Ti₂CaBaO₆ (#123), under biaxial strain of -1.5% in the (001) plane by CHGNet 0.3.0+D3(BJ) (machine-learned potential) → strain-induced change in total energy 5.922 meV atom⁻¹, mean in-plane stress (negative in compression) -5.352 GPa
Sr₂SeSO₆ (#6) by PBE → me* 0.81 m₀
CdTeMoO₆ (#113), under biaxial strain of -1.5% in the (001) plane by GLLB-SC → hole effective mass mh* harmonically averaged over directions 5.914 m₀
SnCs₂I₆ double perovskite by PBE+D3 (remark: without LO-TO splitting) → maximum zone-center phonon frequency (no LO-TO splitting) 144 cm^-1
GeC (#166) by PBE+D3(BJ) → hole effective mass mh* harmonically averaged over directions 0.762 m₀
Sn₂BiKO₆ (#38) by HSE06@PBE → computed minimum direct band gap 3.383 eV
MoNi (#123) by SevenNet-0 (machine-learned potential) → cell volume per atom 13.3 Å^3/atom
CoRb₄Ge₂O₇ (#2) by PBE+U → net magnetic moment μ 0.21 μB per atom